Simulation summary

Task: estimate the HSE06+BSE result for hexagonal CuCNS (space group P63mc, hexagonal) (+1.12% shear strain between [0001] and [11-20]).
Answer: real part of the complex refractive index at 589 nm with excitonic effects 2.320